DFT results

| crystal | space group | case | method | result |
|---|---|---|---|---|
| Ba₂Ir₃O₁₀ | C2/m | (100) surface plane, outermost layer a half layer of O, subsurface O | r²SCAN | sphere-integrated magnetisation of the outermost oxygen atoms 0.45 Bohr magnetons; sphere-integrated magnetisation of the outermost iridium atoms 0.73 Bohr magnetons |
| RbYbS2 | R-3m | (10-14) surface, ending in S over RbYb | r2SCAN+rVV10 | sphere-integrated magnetisation of the outermost ytterbium atoms 0.74 Bohr magnetons |
| FeSnRuO6 | P42nm | (100) surface, ending in 3 O over FeSnRu | r²SCAN | sphere-integrated magnetisation of the outermost iron atoms 3.55 Bohr magnetons; sphere-integrated magnetisation of the outermost ruthenium atoms 0.09 Bohr magnetons |
| RbNiBr₃ | P6₃/mmc | (11-20) surface plane, outermost layer Br, subsurface RbNiBr | r2SCAN+U+rVV10 | sphere-integrated magnetisation of the outermost nickel atoms 1.63 Bohr magnetons |
| SrCoRuO6 | P312 | (11-20) surface, ending in half a plane of O over half a plane of O and O | r2SCAN+U | sphere-integrated magnetisation of the outermost ruthenium atoms 0.05 Bohr magnetons |
| CoC4N2H4Cl2 | Cmmm | (021) surface, ending in 0.5 Cl (out of C2Cl) over 2 H, C2Cl0.5 (out of C2Cl) and CoN2 | r2SCAN+rVV10 | sphere-integrated magnetisation of the outermost cobalt atoms 2.51 Bohr magnetons |
| YMnGe | Pnma | (101) surface, ending in YGe over Y | r²SCAN | sphere-integrated magnetisation of the outermost manganese atoms 3.92 Bohr magnetons |
| Ca₅CuO₆ | C2/m | (10-1) surface plane, outermost layer O, subsurface Ca₅CuO₄ | r²SCAN | sphere-integrated magnetisation of the outermost copper atoms 0.58 Bohr magnetons |
| double perovskite Ba₂LuIrO₆ | - | (111) surface plane, outermost layer a half layer of Lu, subsurface BaO₃ | r²SCAN | sphere-integrated magnetisation of the outermost iridium atoms 0.76 Bohr magnetons |
| CuCoF4 | Cmmm | (110) surface, ending in half a plane of Cu over F | r2SCAN+U | sphere-integrated magnetisation of the outermost copper atoms 0.73 Bohr magnetons; sphere-integrated magnetisation of the outermost cobalt atoms 2.62 Bohr magnetons |
| C₁₅H₁₂CoN₆O₃ | P-1 | (100) surface plane, outermost layer N (out of CNH₂), subsurface N, C (out of C₃NH), C, C, 2 C, H, C₂NH (out of C₃NH), C, C, NH, CH₂ (out of CNH₂) and H | r2SCAN+rVV10 | sphere-integrated magnetisation of the outermost cobalt atoms 2.56 Bohr magnetons |
| Fe₂P₂O₇ | P-1 | (010) surface plane, outermost layer 2 O, subsurface Fe | r2SCAN+U | sphere-integrated magnetisation of the outermost iron atoms 3.38 Bohr magnetons |